According to PET-OMat-S (machine-learned potential), a neutral B interstitial in V4AlSe8 (space group F-43m) (26-atom cell, from the pure elements) has a formation energy of 1.87 eV.